[PBEsol] Si3Ge3N8 (space group Pm, No. 6): mean interatomic distance between silicon and its 4 nearest neighbouring atoms = 1.750 Å, mean interatomic distance between germanium and its 4 nearest neighbouring atoms = 1.830 Å
[r²SCAN] Si5Ge3 (space group Cm, No. 8): mean interatomic distance between silicon and its 4 nearest neighbouring atoms = 2.381 Å, mean interatomic distance between germanium and its 4 nearest neighbouring atoms = 2.410 Å